Simulation summary

CuScHf3Ge4Se12 [P21] by r2SCAN+D4 → formation energy -1.0 eV per atom
MnSnO4 [Cmmm] by r2SCAN+U → max. atomic moment 2.65 μB, μ_0M 0.00 T, energy of the lowest non-ferromagnetic order relative to the ferromagnetic state -4 meV per magnetic atom
K4SiSeS3 [P-43n] by r2SCAN+rVV10 → magnetic moment 0.0 μ_B/atom
Lu2Mg3O6 [Cmc21] by DFT-r2SCAN → formation energy -3.3 eV per atom
Fe13Ga3 [Amm2] by DFT-r2SCAN → incompressibility 155 GPa
Sr5Si2IF [I4/mcm] by DFT-r2SCAN → magnetic moment 0.0 μ_B/atom
Cu2NiAl [F-43m] by DFT-r2SCAN → mean atomic volume 12 Å³/atom
Sc3ON2 [C2/m] by DFT-r2SCAN → mean atomic volume 11 Å³/atom
RbSbTeSe [R3m] by r2SCAN+rVV10 → formation energy -0.7 eV per atom
Y4HfN5 [R-3m] by DFT-r2SCAN → ρ_calc 7.22 g/cm³, formation energy ΔE_cp relative to the most competing phases 18 meV/atom, cohesive energy (E_coh) 6.64 eV per atom, total density of states (TDOS) at E_F 0.14 per eV per atom
Hg4CdTeSe4 [I-4m2] by r2SCAN+rVV10 → formation energy -0.3 eV per atom
Gd2TiO5 [P21/c] by DFT-HSE06 (remark: the magnetic order is undecided) → magnetic moment 0.0 μ_B/atom
Ni3As [Cmcm] by DFT-r2SCAN → mean atomic volume 12 Å³/atom
LuAlO3 [Pnma] by DFT-HSE06 → mean atomic volume 10 Å³/atom
Sr4Ta6O19 [I23] by r2SCAN+rVV10 → formation energy -3.3 eV per atom
Y2Cu5Be2Al3 [Pmmn] by DFT-r2SCAN → incompressibility 112 GPa